Computed values

PET-OMAD-S (machine-learned potential) predicts that NiAs-type BaO (P63/mmc) (at 12 GPa) has an atomic volume of 17.7 Å^3/atom.